As₂Cu₃KLi₂ (space group R3̄m), (112̄0) surface, slab: large by r2SCAN -> O adsorption energy (r2SCAN) -1.14 eV
ScFe3Si2 (space group Pmmn), (312) surface, slab: large by r2SCAN -> O adsorption energy (r2SCAN) -1.895 eV
Ni₄ScSn (space group F4̄3m) by r2SCAN -> O adsorption energy (r2SCAN) -0.81 eV, C adsorption energy (r2SCAN) 1.86 eV, E_ads(C) − E_ads(O) (r2SCAN) 2.67 eV
Fe₇Ge₃ (space group C2/m), (100) surface by r2SCAN -> O adsorption energy (r2SCAN) -0.253 eV